When a surface Si atom (bonded to H and 3 N; 0.2 Å below the adsorbate-free surface's top heavy atom) beside reacted AsH3 (split into AsH (on N and Si), H (on Si) and H (on N)) on clean β-Si₃N₄(0001) surface (coverage = 0.67/nm2) is calculated with r²SCAN+rVV10 (remark: the surface is metastable, as it has a lower form; other products may be lower), the interatomic distance between bonded Si and H atoms is 1.46 angstrom, the minimum bond distance r_min(Si–N) is 1.72 angstrom and the largest bonded Si–N distance is 1.79 angstrom. We ran r²SCAN+rVV10 on a Si atom (in C8H20N2Si; bonded to H and 2 N, and to 2 Mo of the surface) of reacted SiH2(NEt2)2 (split into C8H21N2Si (on Mo) and H (on Mo)) on clean Mo(110) surface (coverage = 0.65/nm2) (remark: other products may be lower) and found that its interatomic distance between bonded Si and H atoms is 1.70 angstrom, its minimum bond distance r_min(Si–N) is 1.72 angstrom, its largest bonded Si–N distance is 1.86 angstrom, its distance from Si to the nearest surface Mo atom is 2.51 angstrom, its maximum Si–Mo bond distance to the substrate is 2.56 angstrom and its perpendicular height above the outermost heavy atom of the adsorbate-free substrate is 2.0 angstrom.